First-principles data

compound, symmetry, system, method, result
S1 Sc2 Si1, Cmcm, "substitutional germanium impurity at the silicon site (GeSi), 1 out of 8", r2SCAN+SOC, mean density of states in a window of roughly ±0.4 eV centred on EF 0.480 states/eV per atom
Au1 Pd3 Sb8, R-3, "(0001) face, 3.8-Å-thick slab", DFT-LDA, work function φ 4.5 eV